First-principles data

[r2SCAN+rVV10] HfO2 (polar orthorhombic Pca2₁) doped with Tb on 6.25% of the cation sublattice and charge-balanced by vacancies on 1.56% of O sites, unstressed, one Hf30Tb2O63 SQS, +P to −P along the lowest unconstrained path located, 32 f.u. switched (remark: not checked against measurements): switching barrier = 49.9 meV per formula unit
[HSE06 on r2SCAN+rVV10 geometries] ZrO2 (polar orthorhombic Pca2₁) doped with La on 6.25% of the cation sublattice and charge-balanced by vacancies on 1.56% of O sites, (001) epitaxial film, biaxial strain of +1%, alloy modelled by one Zr30La2O63 SQS, spatially uniform switching by oxygen transit through the metal planes, via Pbcm (remark: not checked against measurements): switching barrier = 163.0 meV per formula unit
[LDA] Mg/Hf co-substituted wurtzite AlN with cation-site fractions of 8.33% Mg and 8.33% Hf, (0001)-oriented film at -1% biaxial strain, single Al40Mg4Hf4N48 special quasirandom structure, lowest unconstrained polarization-switching path found for 48 formula units (remark: not checked against measurements): switching barrier = 90.2 meV per formula unit
[HSE06 on r2SCAN+rVV10 geometries] wurtzite GaN with In on 8.33% of the cation sites, (0001) film at -3% biaxial strain, one quasi-random Ga44In4N48 cell, lowest unconstrained path found for polarization reversal in 48 formula units (remark: not checked against measurements): switching barrier = 123.2 meV per formula unit
[r2SCAN] polar orthorhombic (Pca21) ZrO2 with Er on 6.25% of the cation sites and compensating vacancies on 1.56% of the O sites, (111) film at -2% biaxial strain, one quasi-random Zr30Er2O63 cell, uniform polarization reversal with oxygen crossing the cation planes, through Pbcm (remark: not checked against measurements): switching barrier = 132.5 meV per formula unit, energy of the reversed state relative to the start, with the dopants left in place = 7.3 meV per formula unit, spontaneous polarization (half the charge switched along c) = 67.0 μC/cm²
[LDA] wurtzite AlN with Zn on 8.33% of the cation sites and Hf on 8.33% of the cation sites, (0001) film at +2% biaxial strain, one quasi-random Al40Zn4Hf4N48 cell, uniform polarization reversal through the layered hexagonal structure (remark: not checked against measurements): switching barrier = 199.5 meV per formula unit, energy of the reversed state relative to the start, with the dopants left in place = -1.2 meV per formula unit, spontaneous polarization (half the charge switched along c) = 115.2 μC/cm²
[LDA] Hf0.5Zr0.5O2 (polar orthorhombic, No. 29) doped with Sc on 6.25% of cation sites and Cl on 3.12% of anion sites, unstressed, one Hf15Zr15Sc2O62Cl2 SQS, +P to −P along the lowest unconstrained path located, 32 f.u. switched (remark: not checked against measurements): switching barrier = 40.5 meV per formula unit
[LDA] Ca/Si co-substituted wurtzite GaN with cation-site fractions of 16.7% Ca and 16.7% Si, (0001) film, -2% biaxial strain, Ga32Ca8Si8N48 SQS cell, homogeneous polarization switching via the h-BN-like structure (remark: not checked against measurements): switching barrier = 535.4 meV per formula unit, energy of the reversed state relative to the start, with the dopants left in place = -5.8 meV per formula unit, spontaneous polarization (half the charge switched along c) = 138.5 μC/cm²
[r2SCAN+rVV10] Mg/Ge co-substituted wurtzite GaN with cation-site fractions of 25% Mg and 25% Ge, unstressed, one Ga24Mg12Ge12N48 SQS, +P to −P along the lowest unconstrained path located, 48 f.u. switched (remark: not checked against measurements): switching barrier = 105.6 meV per formula unit
[r2SCAN+rVV10] wurtzite AlN with Ca on 16.7% of the cation sites and Zr on 16.7% of the cation sites, (0001) film at +1% biaxial strain, one quasi-random Al32Ca8Zr8N48 cell, uniform polarization reversal through the layered hexagonal structure (remark: not checked against measurements): switching barrier = 250.2 meV per formula unit, energy of the reversed state relative to the start, with the dopants left in place = -17.2 meV per formula unit, spontaneous polarization (half the charge switched along c) = 105.3 μC/cm²
[r2SCAN+rVV10] wurtzite GaN alloyed with Cr at 4.17% of the cation sites, zero stress, single Ga46Cr2N48 SQS, homogeneous polarization switching via the nonpolar h-BN-like phase (remark: not checked against measurements): switching barrier = 446.2 meV per formula unit, energy of the reversed state relative to the start, with the dopants left in place = 0.0 meV per formula unit
[LDA] Hf0.5Zr0.5O2 (polar orthorhombic, No. 29) doped with Y on 6.25% of cation sites and H on 3.12% of anion sites, cell relaxed to zero stress, single Hf15Zr15Y2O62H2 SQS, all units switched together via the tetragonal structure (remark: not checked against measurements): switching barrier = 51.9 meV per formula unit, energy of the reversed state relative to the start, with the dopants left in place = 18.9 meV per formula unit, spontaneous polarization (half the charge switched along c) = 52.2 μC/cm²
[r2SCAN] Mg/Hf co-substituted wurtzite GaN with cation-site fractions of 8.33% Mg and 8.33% Hf, (0001) film, 0% biaxial strain, Ga40Mg4Hf4N48 SQS cell, homogeneous polarization switching via the h-BN-like structure (remark: not checked against measurements): switching barrier = 436.0 meV per formula unit, energy of the reversed state relative to the start, with the dopants left in place = 3.3 meV per formula unit, spontaneous polarization (half the charge switched along c) = 126.2 μC/cm²
[PBEsol] Y,W-codoped polar orthorhombic HfO2 (Pca2₁) with 6.25% Y and 3.12% W on the cation sites, unstressed, one Hf29Y2WO64 SQS, +P to −P along the lowest unconstrained path located, 32 f.u. switched (remark: not checked against measurements): switching barrier = 48.1 meV per formula unit
[r2SCAN+rVV10] polar orthorhombic (Pca21) Hf0.5Zr0.5O2 with Ba on 6.25% of the cation sites and compensating vacancies on 3.12% of the O sites, (001) film at -2% biaxial strain, one quasi-random Hf15Zr15Ba2O62 cell, uniform polarization reversal with oxygen crossing the cation planes, through Pbcm (remark: not checked against measurements): switching barrier = 114.3 meV per formula unit, energy of the reversed state relative to the start, with the dopants left in place = -0.6 meV per formula unit, spontaneous polarization (half the charge switched along c) = 57.7 μC/cm²
[r2SCAN] wurtzite AlN with Mg on 16.7% of the cation sites and Ge on 16.7% of the cation sites, stress-free, one quasi-random Al32Mg8Ge8N48 cell, lowest unconstrained path found for polarization reversal in 48 formula units (remark: not checked against measurements): switching barrier = 78.9 meV per formula unit
[LDA] Pca2₁ ZrO2, (011) thin film, -2% epitaxial strain, lowest unconstrained path found for ferroelectric switching of 32 f.u. (remark: not checked against measurements; the path passes a structure below both polar states): switching barrier = 20.7 meV per formula unit
[r2SCAN] polar orthorhombic (Pca21) Hf0.5Zr0.5O2 with Mg on 6.25% of the cation sites and compensating vacancies on 3.12% of the O sites, (001) film at -2% biaxial strain, one quasi-random Hf15Zr15Mg2O62 cell, uniform polarization reversal through the tetragonal structure (remark: not checked against measurements): switching barrier = 31.9 meV per formula unit, energy of the reversed state relative to the start, with the dopants left in place = 10.4 meV per formula unit, spontaneous polarization (half the charge switched along c) = 48.9 μC/cm²
[LDA] polar orthorhombic (Pca21) HfO2 with Ca on 6.25% of the cation sites and compensating vacancies on 3.12% of the O sites, (111) film at 0% biaxial strain, one quasi-random Hf30Ca2O62 cell, uniform polarization reversal with oxygen crossing the cation planes, through Pbcm (remark: not checked against measurements): switching barrier = 157.2 meV per formula unit, energy of the reversed state relative to the start, with the dopants left in place = 0.0 meV per formula unit, spontaneous polarization (half the charge switched along c) = 64.4 μC/cm²
[r2SCAN+rVV10] Sr,Nb-codoped polar orthorhombic Hf0.5Zr0.5O2 (Pca2₁) with 6.25% Sr and 12.5% Nb on the cation sites, zero stress, single Hf13Zr13Nb4Sr2O64 SQS, homogeneous polarization switching via Pbcm, O ions crossing the cation planes (remark: not checked against measurements): switching barrier = 123.3 meV per formula unit, energy of the reversed state relative to the start, with the dopants left in place = 0.4 meV per formula unit, spontaneous polarization (half the charge switched along c) = 72.1 μC/cm²
[r2SCAN] Sr,Mo-codoped polar orthorhombic ZrO2 (Pca2₁) with 3.12% Sr and 3.12% Mo on the cation sites, σ = 0, one Zr30SrMoO64 SQS supercell, coherent polarization reversal with polar/spacer layer exchange (remark: not checked against measurements): switching barrier = 23.5 meV per formula unit, energy of the reversed state relative to the start, with the dopants left in place = 0.1 meV per formula unit, spontaneous polarization (half the charge switched along c) = 47.0 μC/cm²
[r2SCAN+rVV10] wurtzite GaN with Li on 12.5% of the cation sites and Ta on 12.5% of the cation sites, stress-free, one quasi-random Ga36Li6Ta6N48 cell, lowest unconstrained path found for polarization reversal in 48 formula units (remark: not checked against measurements): switching barrier = 64.8 meV per formula unit
[HSE06 on r2SCAN+rVV10 geometries] Hf0.5Zr0.5O2 (polar orthorhombic, No. 29) doped with Y on 3.12% of cation sites and F on 1.56% of anion sites, cell relaxed to zero stress, single Zr16Hf15YO63F SQS, all units switched together via the tetragonal structure (remark: not checked against measurements): switching barrier = 57.8 meV per formula unit
[r2SCAN+rVV10] Mg/Zr co-substituted wurtzite GaN with cation-site fractions of 16.7% Mg and 16.7% Zr, (0001)-oriented film at +2% biaxial strain, single Ga32Mg8Zr8N48 special quasirandom structure, lowest unconstrained polarization-switching path found for 48 formula units (remark: not checked against measurements): switching barrier = 77.6 meV per formula unit
[r2SCAN+rVV10] polar orthorhombic (Pca21) ZrO2 with Ba on 6.25% of the cation sites and W on 6.25% of the cation sites, stress-free, one quasi-random Zr28Ba2W2O64 cell, uniform polarization reversal with the polar and spacer layers swapping roles (remark: not checked against measurements): switching barrier = 13.0 meV per formula unit, energy of the reversed state relative to the start, with the dopants left in place = -9.1 meV per formula unit, spontaneous polarization (half the charge switched along c) = 47.9 μC/cm²
[r2SCAN+rVV10] polar orthorhombic (Pca21) HfO2 with Gd on 6.25% of the cation sites and compensating vacancies on 1.56% of the O sites, (001) film at -1% biaxial strain, one quasi-random Hf30Gd2O63 cell, uniform polarization reversal with oxygen crossing the cation planes, through Pbcm (remark: not checked against measurements): switching barrier = 158.4 meV per formula unit, energy of the reversed state relative to the start, with the dopants left in place = 3.5 meV per formula unit, spontaneous polarization (half the charge switched along c) = 66.6 μC/cm²
[HSE06 on r2SCAN+rVV10 geometries] wurtzite Al0.67Sc0.33N with As on 4.17% of the anion sites, stress-free, one quasi-random Al32Sc16N46As2 cell, uniform polarization reversal through the layered hexagonal structure (remark: not checked against measurements): switching barrier = 152.9 meV per formula unit
[HSE06 on r2SCAN+rVV10 geometries] HfO2 (polar orthorhombic Pca2₁) doped with Y on 6.25% of the cation sublattice and charge-balanced by vacancies on 1.56% of O sites, (001) epitaxial film, biaxial strain of +1%, alloy modelled by one Hf30Y2O63 SQS, spatially uniform switching by oxygen transit through the metal planes, via Pbcm (remark: not checked against measurements): switching barrier = 198.1 meV per formula unit
[r2SCAN] wurtzite Al0.67Sc0.33N alloyed with Y at 16.7% of the cation sites, (0001)-oriented film at -3% biaxial strain, single Al24Sc16Y8N48 special quasirandom structure, lowest unconstrained polarization-switching path found for 48 formula units (remark: not checked against measurements): switching barrier = 55.3 meV per formula unit
[LDA] Mg/Ge co-substituted wurtzite AlN with cation-site fractions of 12.5% Mg and 12.5% Ge, zero stress, single Al36Mg6Ge6N48 SQS, homogeneous polarization switching via the nonpolar h-BN-like phase (remark: not checked against measurements): switching barrier = 201.6 meV per formula unit, energy of the reversed state relative to the start, with the dopants left in place = -3.5 meV per formula unit, spontaneous polarization (half the charge switched along c) = 134.3 μC/cm²
[r2SCAN+rVV10] HfO2 (polar orthorhombic Pca2₁) doped with Er on 6.25% of the cation sublattice and charge-balanced by vacancies on 1.56% of O sites, (001) epitaxial film, biaxial strain of +2%, alloy modelled by one Hf30Er2O63 SQS, spatially uniform switching by oxygen transit through the metal planes, via Pbcm (remark: not checked against measurements): switching barrier = 168.0 meV per formula unit, energy of the reversed state relative to the start, with the dopants left in place = 3.7 meV per formula unit, spontaneous polarization (half the charge switched along c) = 69.7 μC/cm²
[LDA] Mg/Si co-substituted wurtzite AlN with cation-site fractions of 8.33% Mg and 8.33% Si, (0001) film, -2% biaxial strain, Al40Mg4Si4N48 SQS cell, homogeneous polarization switching via the h-BN-like structure (remark: not checked against measurements): switching barrier = 553.8 meV per formula unit, energy of the reversed state relative to the start, with the dopants left in place = 1.9 meV per formula unit, spontaneous polarization (half the charge switched along c) = 146.5 μC/cm²